Computed values

compound  case  theory  minimum O–Ru separation [Å]  Bader partial charge on the O solute [e]  Voronoi atomic volume at the oxygen solute [Å³]
interstitially dissolved oxygen at the asymmetric 22° boundary between (10 -9 -1 7) and (5 -11 6 7) facing planes in hcp ruthenium  site ranked 85 of 136 by stability with a machine-learned interatomic potential (1 = most stable), 0.84 solute atoms/nm²  r2SCAN meta-GGA  2.01  -0.97  11.5